First-principles data

Compound, Symmetry, Functional, Remark, Calculated extent of unoccupied surface states into the band gap [eV], Calculated extent of occupied surface states into the band gap [eV], Calculated energy range of the band gap covered by surface states [eV]
ordered Hg0.2Zn0.8Se, I-4, a search for surface states (r2SCAN+rVV10), may differ on a face or cut of like energy, 0.00, 0.00, 0.00
sulvanite-type Cu3VTe4, -, a search for surface states (r2SCAN+rVV10), -, 0.15, 0.00, 0.15
luzonite-type In0.75Ga0.25As, P-43m, a search for surface states (r2SCAN+rVV10), -, 0.00, 0.00, 0.00
Ca4In6O13, Iba2, a search for surface states (r2SCAN), may differ on a face or cut of like energy, 0.31, 0.20, 0.51